DFT results

thermal ALD of Ru on Ru(0001) using Ru(DMPD)2 and (CH3)2NNH2, doses: 10 Pa for 2 s then 100 Pa for 10 s, with 5 s purges, dmpd: 2,4-dimethylpentadienyl by a mean-field microkinetic model on RPBE//rev-vdW-DF2 (worse than guessing on published processes) (remark: this model missed its lab check; the model has no sink for the precursor's carbon, so any that stays limits growth; no growth of Ru; that may be false, as this functional puts deposition too far uphill) → net growth per cycle (GPC) of Ru at 300 °C 0.00 atoms/nm², net growth per cycle (GPC) of Ru at 400 °C 0.00 atoms/nm²